formula	space group	functional	remark	formation energy referenced to the Immm phases of Ca2SnS3 and Ca2SnSe3 [meV atom⁻¹]
Ca2SnSeS2	C2, No. 5	HSE06	doubtful: it includes the strain energy of another functional's geometry	7.909